The initial uptake of MoO2Cl2 with no inhibitor on Cu(111) (clean) vs. a-HfO₂ (6.7 OH nm⁻²) (precursor gas at 10 Pa) was studied in transition-state theory on r²SCAN+rVV10 (no better than guessing on published processes) (remark: this method missed its lab check on sticking probabilities; first steps on ideal surfaces, not a film's selectivity; one patch of a glass that a learned potential made; the limits are for a further step that takes 1 s or no time; this approach missed its lab check on selectivity), where its lower estimate of log10 of the relative uptake rate, Cu(111) vs. HfO₂, at T = 400 °C equals -3.3, its lower estimate of log10 of the relative uptake rate, Cu(111) vs. HfO₂, at T = 550 °C equals -5.7, its upper end of the range of log10(rate on Cu(111) / rate on HfO₂) for uptake at 400 °C equals 0.0 and its upper end of the range of log10(rate on Cu(111) / rate on HfO₂) for uptake at 550 °C equals 0.0.